Computed values

With DFT (r2SCAN), we obtain for SnPt2Ca (space group P6_3/mmc) a wavelength of the dip in reflectivity of 420 nm and a reflectance at the dip of 39 %.

With DFT (r2SCAN), we obtain for Zn7Mo (space group Fm-3m) a wavelength of the dip in reflectivity of 660 nm and a reflectance at the dip of 45 %.

Calculations on LaSc3Fe (space group Pm-3m) with DFT (r2SCAN) yield a wavelength of the dip in reflectivity of 420 nm and a reflectance at the dip of 53 %.

With DFT (r2SCAN), we obtain for gamma′-Co3Ti a wavelength of the dip in reflectivity of 390 nm and a reflectance at the dip of 55 %.

Calculations on Sc4NbRu5 (space group P4/mmm) with DFT (r2SCAN) yield a wavelength of the dip in reflectivity of 580 nm and a reflectance at the dip of 46 %.

Calculations on BaCuAgSb2 (space group P4/nmm) with r2SCAN+rVV10 yield a wavelength of the dip in reflectivity of 670 nm and a reflectance at the dip of 33 %.

With r2SCAN+rVV10, we obtain for La4SbSeS2 (space group P2/m) a wavelength of the dip in reflectivity of 640 nm and a reflectance at the dip of 15 %.

Calculations on GaZrCu2 (space group Fm-3m) with DFT (r2SCAN) yield a wavelength of the dip in reflectivity of 520 nm and a reflectance at the dip of 40 %.